Simulation summary

At the r2SCAN+rVV10 level, Ruddlesden-Popper Ca5Ti4O13 (stress-free, space group Cmc21) (remark: not checked against measurements) shows an effective coordination number (ECoN) of Ti of 6, a largest deviation of Ti from its ideal lattice site of 0.12 Å and a largest deviation of O from its ideal lattice site of 0.47 Å.
At the r2SCAN+rVV10 level, monoclinic Hf0.5Zr0.5O2, space group P21/c, with Ti substituted on 12.5% of the cation sublattice (polar-phase (001) in-plane lattice, ε∥ = -2%, this phase in its lowest-energy epitaxial orientation, single quasirandom Hf14Zr14Ti4O64 supercell) shows a Ti effective coordination number of 6.0, a mean Ti bond length of 2.003 Å, a Hf effective coordination number of 6.7, a mean Hf bond length of 2.108 Å, a Zr effective coordination number of 6.6 and a mean Zr bond length of 2.117 Å.